Computed values

O vacancy occupied by a single H atom in amorphous In-Ga-Zn-O (In:Ga:Zn = 2:3:1), defect charge 0, H bridging Ga and In at 1.84 and 2.03 Å respectively, H to nearest O 2.48 Å; r2SCAN (remark: a learned potential made the glass); Bader charge of H: -0.43 e